Simulation summary

r2SCAN+rVV10 gives the band of the O-H stretch of hydrogen-bonded OH bonded to Si (one mode per cell) at the reacting site before the step O-HfCl3* + tBuOH → O-HfCl2(OtBu)* + HCl (earlier: HfCl4 binds at O-H and loses Cl as HCl) on (101)-oriented alpha-cristobalite SiO2 with 4.9 Q3 Si-OH surface sites per nm² (A_cell = 1.6 nm²) a mean length of the stretching bonds of 0.969 Å, a Cartesian force constant between the bond's two atoms (along the bond) of 45.3 eV/Å² and a hydrogen-bond length from H to Cl of 2.26 Å.

r2SCAN on HSE06 geometries predicts that a substitutional Sc impurity at the Hf site neighboring a substitutional Mg impurity at the Hf site in HfO2 (space group No. 29) (charge 0, spin 1/2, about C1 symmetry, nucleus: O with 3 Hf at 2.05 to 2.26 Å, 2.48 Å from the atom with the most spin) (remark: a lower, rearranged state exists; the electron may be partly the host's own) has a net spin on the atom (in its Voronoi cell) of 0.157 electrons.

HSE06 (relaxed in HSE06) + transition-state theory with r2SCAN prefactors predicts that interstitial hydrogen in amorphous indium–gallium–tin–zinc oxide, In:Ga:Sn:Zn = 2:1:1:2 (simulation cell of 145 atoms, sample ID 4) (remark: a learned potential made the glass; the activation energy is too high, to judge by measurements on In-Ga-Zn oxides) has an activation energy of the defect's diffusivity (charge +1, 100 to 400 °C) of 1.25 eV and a log10 of the diffusivity's Arrhenius prefactor in cm²/s (charge +1, 100 to 400 °C) of -1.5.

r2SCAN on HSE06 geometries gives a H interstitial neighboring substitutional Si in diamond-cubic Ge (at the measured lattice, charge 0, spin 1/2, about C3v symmetry, nucleus: Ge with 1 H at 1.74 Å and 3 Ge at 2.41 to 2.42 Å, with the most spin) (remark: this charge is never the stable one; probably depends on the cell's size) a net spin on the atom (in its Voronoi cell) of 0.178 electrons.

HSE06 gives a N self-interstitial neighboring a substitutional Si impurity at the Ga site in hexagonal GaN (most stable configuration of each charge state) (remark: the pair may not be bound; not checked against measurements) a change in formation energy at a hydrostatic volume change of -1.5% (charge +2, Fermi level at the valence band top) of 167 meV, a change in formation energy at a hydrostatic volume change of +1.5% (charge +2, Fermi level at the valence band top) of -161 meV, a change in formation energy at -2% biaxial strain in the (001) plane (charge +2, Fermi level at the valence band top) of 361 meV, a change in formation energy at +2% biaxial strain in the (001) plane (charge +2, Fermi level at the valence band top) of -97 meV, a change in formation energy at -1% strain under uniaxial stress along [100] in the most favourable orientation (charge +2, Fermi level at the valence band top) of 106 meV and a change in formation energy at +1% strain under uniaxial stress along [100] in the most favourable orientation (charge +2, Fermi level at the valence band top) of -6 meV.

rev-vdW-DF2 gives CH3CHI adsorbed on a Ru(0001) slab already carrying 1.9 chd per nm² (1.59 nm² cell, chd: 1,3-cyclohexadiene) (remark: this method missed its lab check on clean surfaces; an adsorbed state may be short-lived; the clean surface's cell may differ in width) a change in adsorption energy from the clean surface (positive if weaker) of 0.17 eV.

harmonic transition-state theory on rev-vdW-DF2 gives the reaction Rh(MeCp)(chd)* + O* → Rh(cyclo[C(CH2)CHCHCHCH])(chd)* + OH* on Rh(100) (chd: 1,3-cyclohexadiene) (remark: this method missed its lab check on barriers; an adsorbate's ring lies on the surface, and has nearly left its metal) a log10 of the backward rate constant in s⁻¹ (300 °C, per site at unit coverages) of -19.7.

PBEsol gives randomly distributed substitutional Zr on Al sites in Al (space group No. 225) (concentration of 5.8 per 100 host sites) a typical distance from Zr to the nearest Zr of 3.58 Å, a typical distance from Zr to the nearest Al of 2.83 Å and a typical distance from Al to the nearest Al of 2.81 Å.

r2SCAN ΔSCF on r2SCAN+rVV10 geometries gives a Hf atom (in C8H26HfN4; bonded to 4 N, and to 2 O of the surface) of reacted Hf(NMe2)4 (turned into C8H26HfN4 (with H2 from the slab, on O)) on hydroxylated (010) face of beta-Ga2O3 bearing 5.8 terminal and 5.8 bridging OH groups per square nanometer (θ = 0.73 nm⁻²) (remark: not checked against measurements; other products may be lower; less sure for a transition metal in a compound) a core-level Hf 4f7/2 binding-energy shift (relative to Hf bonded to 4 N in gaseous Hf(NMe2)4) of 1.25 eV, an initial-state part of the Hf 4f7/2 shift (relative to Hf bonded to 4 N in gaseous Hf(NMe2)4) of 2.05 eV and a final-state (screening) part of the Hf 4f7/2 shift (relative to Hf bonded to 4 N in gaseous Hf(NMe2)4) of -0.80 eV.

HSE06//r2SCAN+rVV10 gives the reaction H(g) → H(surface) on diamond(111), with one H on each top C atom, after adsorbing 2.3 H per nm² (0.88 nm² cell) (remark: r2SCAN+rVV10 missed its lab check on metals; a rebuilt layer, which a real surface needn't reach) a mean reaction energy (from zero up to this coverage) of -1.12 eV.

r2SCAN + T-matrix and Boltzmann transport gives a Ni interstitial in α-Al2O3 (neutral defects, 1 × 10²⁰ cm⁻³, directionally averaged) (remark: this method missed its lab check) a lattice thermal conductivity at 200 K of 37.1 W/(m K), a lattice thermal conductivity at 400 K of 19.7 W/(m K) and a lattice thermal conductivity at 600 K of 13.9 W/(m K).

r2SCAN on HSE06 geometries predicts that a substitutional Y impurity at the Zr site neighboring a substitutional N impurity at the O site in monoclinic ZrO2 (space group No. 14) (charge +1, spin 1/2, on the O site with 3 Zr at a mean 2.09 Å, about C1 symmetry, nucleus: Zr with 6 O at 2.07 to 2.28 Å and 1 N at 2.28 Å, 2.28 Å from the atom with the most spin) (remark: the isotropic part is numerically unsure by about 3 MHz; the isotropic part lacks core polarization; in a test radical the isotropic part was over 25% off the all-electron value) has an isotropic ⁹¹Zr hyperfine coupling a of 10.5 MHz.